DFT results

Q: What does PBEsol give for a (11-20)-oriented surface of 6R-CaSi2 in #166 (5.8 Å thick)?
A: The density of states within about 0.2 eV of the Fermi energy is 0.443 states/eV per atom.

Task: estimate the PBE result for a (010)-oriented surface of TaWGeSi3 in #38 (4.6 Å thick).
Answer: density of states within about 0.2 eV of the Fermi energy 0.784 states/eV per atom